Calculated properties

| compound | symmetry | system | functional | BEEF-vdW ensemble spread of the C* binding energy [eV] | BEEF-vdW ensemble spread of the O* binding energy [eV] | BEEF-vdW ensemble standard deviation of E_ads(C) − E_ads(O) [eV] |
|---|---|---|---|---|---|---|
| (101) ScWSi surface | Pnma, No. 62 | slab: large | the study of adsorption in BEEF-vdW (on RPBE's structures) | 0.18 | 0.31 | 0.29 |